With r2SCAN meta-GGA, we obtain for the (001) facet of PrZnAl in C2/m, No. 12 (remark: on (001), with the saddle 1.04 eV below the gas) a r2SCAN activation energy for CO₂ dissociation from the gas phase of 0.00 eV.
Calculations on the (001) facet of ZrVN in P4/nmm, No. 129 with r2SCAN meta-GGA (remark: on (001), next to Zr) yield a r2SCAN activation energy for CO₂ dissociation from the gas phase of 0.26 eV, a r²SCAN barrier height ΔE‡ for dissociating adsorbed CO₂ of 1.14 eV, a transition-state energy ETS for dissociative adsorption of CO₂ (r²SCAN) of 0.26 eV and an E_ads(dissociated CO₂, adjacent fragments, r2SCAN) of 0.12 eV.
With r2SCAN meta-GGA, we obtain for the (101̄0) facet of Fe₃InSn₂ in P6/mmm, No. 191 (remark: on (10−10), C next to Fe, O to Fe and In) a r2SCAN activation energy for CO₂ dissociation from the gas phase of 0.564 eV and a transition-state energy ETS for dissociative adsorption of CO₂ (r²SCAN) of 0.56 eV.
With r2SCAN meta-GGA, we obtain for the (111) surface of MnCo7 in Fm-3m (remark: on the MnCo3 side of (111), with the saddle 0.25 eV below the gas) a r2SCAN activation energy for CO₂ dissociation from the gas phase of 0.00 eV.